Crystal, Symmetry, Method, Density [g/cm³], Energy above competing phases [meV/atom], Cohesive energy [eV/atom], States at Fermi level [per eV per atom]
Zn2V3N, No. 213, DFT (r2SCAN), 7.13, -40, 4.27, 0.27